Computed values

Formula  Space group  Case  Functional  Result
Sr₃Bi₂O₄Te₂  #166  -  rVV10  volume per atom 22 Å³/atom
V₄Ru₈Ga₃Si  #47  -3% [010] uniaxial strain  PBEsol  N(E) within ~0.4 eV of EF 0.554 states/eV per atom; strain-induced change in total energy 12.35 meV per atom; uniaxial stress (+ tensile, − compressive) -10.04 GPa
NaAgPbSe₂  #13  -  PBEsol  volume per atom 27 Å³/atom
CuZrN2  P3m1  -  PET-MAD-S 1.6 (machine-learned potential)  formation energy per atom -0.8 eV/atom